DFT results

c-[C(C(CH)(CH<sub>2</sub>))CCHC(CH<sub>2</sub>)CHCH]* + O* → c-[C(C(C)(CH<sub>2</sub>))CCHC(CH<sub>2</sub>)CHCH]* + OH* on Ru(10-15) by rev-vdW-DF2 -> C-H separation at the saddle point for the dissociating bond 1.40 Å, d<sub>TS</sub>(H-O), forming bond 1.27 Å, TS imaginary mode frequency with a frozen slab (absolute value) 1615 1/cm, net adsorbate charge at the transition state from Bader analysis -2.01 e, zero-point energy correction to the forward activation energy -0.15 eV
bond scission of adsorbed HCOOH that gives COOH* and H* on molybdenum (321) by rev-vdW-DF2 -> C-H separation at the saddle point for the dissociating bond 1.41 Å, TS imaginary mode frequency with a frozen slab (absolute value) 489 1/cm, net adsorbate charge at the transition state from Bader analysis -0.92 e, zero-point energy correction to the forward activation energy -0.13 eV
Langmuir–Hinshelwood step cyclo[C(CHCH<sub>2</sub>)CHCHCHCH](a) + O(a) → cyclo[C(CHCH)CHCHCHCH](a) + OH(a) over Rh(211) by rev-vdW-DF2 -> C-H separation at the saddle point for the dissociating bond 1.40 Å, d<sub>TS</sub>(H-O), forming bond 1.21 Å, TS imaginary mode frequency with a frozen slab (absolute value) 1398 1/cm, net adsorbate charge at the transition state from Bader analysis -0.89 e, zero-point energy correction to the forward activation energy -0.19 eV